Calculated properties

With r2SCAN+rVV10 with HSE06 band edges, we obtain for a CuCl (110) (F4̄3m)/ZnSiAs₂ (110) (I4̄2d) heterostructure (remark: this method missed its lab check) an E_v(CuCl) - E_v(ZnSiAs₂) of -0.65 eV and an E_c(CuCl) - E_c(ZnSiAs₂) of 0.02 eV. Calculations on KCuO₂ (110) (Cmcm) grown on B₆P (011̄2) (R3̄m) with r2SCAN+rVV10 yield a work of separation of 2.38 J m⁻², a shortest interfacial contact distance of 1.34 Å and an interface dipole Δ of -3.65 eV. Calculations on Ta with Mn in solid solution (400 K) with r²SCAN yield a Gibbs energy of GB segregation of -0.773 eV, a strongest segregation energy of -0.768 eV and a change in crystal volume due to one solute atom of -7.587 Å3. Calculations on 1L-InSe/1L-WTeSe with HSE06 with r2SCAN's spin-orbit shift yield a calculated E_g(WTeSe) of 1.493 eV and a calculated E_g(InSe) of 2.388 eV. Calculations on a TaGe₂/Si (110) stack with r2SCAN with HSE06 band edges yield an n-type barrier height of 0.53 eV and a p-type barrier height of 0.59 eV. With r2SCAN+rVV10 with HSE06 band edges, we obtain for an AlInP₂ (112) (P4̄m2) [zincblende (110)]/La₂Si₂O₇ (011) (P2₁/c) heterostructure an E_v(AlInP₂) - E_v(La₂Si₂O₇) of 2.21 eV and an E_c(AlInP₂) - E_c(La₂Si₂O₇) of -2.55 eV. With r2SCAN+rVV10 with HSE06 band edges, we obtain for SiTe₂ (011̄1) (P3̄m1) deposited on CaO (100) (Fm3̄m) (remark: this method failed a lab check: a barrier's change between two metals on one substrate) an n-type barrier height of 4.46 eV and a p-type barrier height of 0.86 eV. With r2SCAN+rVV10 with HSE06 band edges, we obtain for Zr₅Al₃C (101̄0) (P6₃/mcm) deposited on Ca₃WO₆ (010) (P2₁/c) (remark: this method failed a lab check: a barrier's change between two metals on one substrate) an n-type barrier height of 0.58 eV and a p-type barrier height of 4.04 eV. With r2SCAN+rVV10 with HSE06 band edges, we obtain for TiIr₃ (100) (Pm3̄m) deposited on RuS₂ (100) (Pa3̄) (remark: this method failed a lab check: a barrier's change between two metals on one substrate) an n-type barrier height of 0.40 eV and a p-type barrier height of 1.35 eV. Calculations on V₃Sb (100) (Pm3̄n) grown on Ni₃B (001) (Pnma) with r2SCAN+rVV10 yield a work of separation of 4.57 J m⁻², a shortest interfacial contact distance of 2.17 Å and a Φ(V₃Sb) − Φ(Ni₃B) of -1.29 eV. With HSE06 with r2SCAN's spin-orbit shift, we obtain for InSe on SnSe a calculated E_g(SnSe) of 1.510 eV and a calculated E_g(InSe) of 2.388 eV. With r²SCAN, we obtain for the crystalline Zr₃WN₄/amorphous Al₂O₃ interface, interfacial oxygen 2 nm⁻² (remark: a learned potential made the glass) an electrode work function (WF) after interface cleavage of 4.413 eV and an unrelaxed W_ad of 3.226 J m⁻². Calculations on amorphous Be2In2O5 on GaN with r2SCAN with hybrid band edges (remark: a learned potential made the glass) yield an E_v(GaN) - E_v(Be₂In₂O₅) of 1.367 eV. With r2SCAN+rVV10 with HSE06 band edges, we obtain for a PbTiO₃ (100) (Pm3̄m)/Bi₂GeO₅ (100) (Cmc2₁) heterostructure an E_v(PbTiO₃) - E_v(Bi₂GeO₅) of 1.32 eV. Calculations on Tb on AlGaN2(0001) with r2SCAN with HSE06 band edges (remark: this method failed its lab check; 4f levels left out) yield an n-type barrier height of 2.68 eV and a p-type barrier height of 1.50 eV. Calculations on a Sr₄As₂O (001) (I4/mmm)/Bi₂Se₃ (0001) (R3̄m) heterostructure with r2SCAN+rVV10 with HSE06 band edges yield an E_v(Sr₄As₂O) - E_v(Bi₂Se₃) of 0.63 eV. With r2SCAN+rVV10 with HSE06 band edges, we obtain for Pm-3m ThRh3(111) on Fm-3m Mg2Ge(111) (remark: this method failed a lab check: a barrier's change between two metals on one substrate) an n-type barrier height of -0.01 eV and a p-type barrier height of 0.43 eV. Calculations on a CrBr₃ (0001) (R3̄)/SrMg₂As₂ (0001) (P3̄m1) heterostructure with r2SCAN+rVV10 with HSE06 band edges yield an E_v(CrBr₃) - E_v(SrMg₂As₂) of -2.08 eV and an E_c(CrBr₃) - E_c(SrMg₂As₂) of -0.94 eV. With r2SCAN+rVV10, we obtain for La₂Hf₂O₇ (110) (Fd3̄m) grown on Ir (110) (Fm3̄m) (remark: an idealized interface; this method failed its lab check) an inverse interface capacitance 1/C_i (ions frozen) of 3.5 m²/F and an additional equivalent oxide thickness (EOT) with clamped ions of 1.2 Å. With r2SCAN+rVV10 with HSE06 band edges, we obtain for a SnWO₄ (010) (Pnna)/LaGaO₃ (110) (Pnma) heterostructure an E_v(SnWO₄) - E_v(LaGaO₃) of 1.78 eV and an E_c(SnWO₄) - E_c(LaGaO₃) of -1.95 eV. With r2SCAN+rVV10, we obtain for Ge₂ON₂ (110) (Cmc2₁) grown on Bi₂Te₃ (0001) (R3̄m) a work of separation of 0.50 J m⁻², a shortest interfacial contact distance of 2.70 Å and an interface dipole Δ of 1.34 eV. Calculations on NdGa₂ (101̄1) (P6/mmm) grown on LaSeF (101̄2) (P6₃/mmc) with r2SCAN+rVV10 (remark: this method failed a lab check: work of separation) yield a work of separation of 1.12 J m⁻². With r2SCAN+rVV10 with HSE06 band edges, we obtain for Zr₃Si (100) (P4₂/n) deposited on BaSrTi₂O₆ (110) (I4mm) [perovskite (100)] (remark: this method failed a lab check: a barrier's change between two metals on one substrate) an n-type barrier height of 0.08 eV and a p-type barrier height of 3.22 eV. With r²SCAN, we obtain for a TiIr/diamond (001) stack an areal energy density of the interface of 3.60 J m⁻². With r2SCAN+rVV10, we obtain for TaN (101̄0) (P6̄m2) grown on RbSmS₂ (101̄4) (R3̄m) a shortest interfacial contact distance of 2.33 Å and an interface dipole Δ of 1.85 eV. With r2SCAN+rVV10, we obtain for HfO₂ (010) (Pbca) grown on HfZrO₄ (001) (P1̄) [baddeleyite (001)] a work of separation of 3.34 J m⁻², a shortest interfacial contact distance of 2.02 Å and an interface dipole Δ of -0.09 eV. Calculations on CaF₂ (110) (Fm3̄m) grown on Mo (110) (Im3̄m) with r2SCAN+rVV10 (remark: an idealized interface; this method failed its lab check) yield an inverse interface capacitance 1/C_i (ions frozen) of 0.2 m²/F and an additional equivalent oxide thickness (EOT) with clamped ions of 0.1 Å. Calculations on an ErPt₃/Si (110) stack with r2SCAN with HSE06 band edges (remark: this method failed its lab check; 4f levels left out) yield an n-type barrier height of 0.63 eV and a p-type barrier height of 0.49 eV. With r2SCAN+rVV10, we obtain for I4/mmm NbGa3(001) on R-3m KPrS2(10-14) a shortest interfacial contact distance of 2.80 Å and an interface dipole Δ of 1.22 eV. With r2SCAN with HSE06 band edges, we obtain for ScSi on Si(110), with segregated Sn (remark: this method failed its lab check) an n-type barrier height of 0.45 eV and a p-type barrier height of 0.67 eV. With HSE06 + spin-orbit coupling, we obtain for the junction between InP and In₀.₇₅Al₀.₂₅As₀.₅₆₂₅P₀.₄₃₇₅ on InP(001) an E_c(In₀.₇₅Al₀.₂₅As₀.₅₆₂₅P₀.₄₃₇₅) - E_c(InP) of 0.076 eV, an E_v(InP) - E_v(In₀.₇₅Al₀.₂₅As₀.₅₆₂₅P₀.₄₃₇₅) of -0.155 eV, a calculated E_g(InP) of 1.384 eV and a calculated E_g(In₀.₇₅Al₀.₂₅As₀.₅₆₂₅P₀.₄₃₇₅) of 1.305 eV. With r2SCAN+rVV10, we obtain for XeF₄ (102̄) (P2₁/c) grown on LaYO₃ (100) (Pnma) a work of separation of 1.88 J m⁻², a shortest interfacial contact distance of 1.94 Å and an interface dipole Δ of 1.62 eV.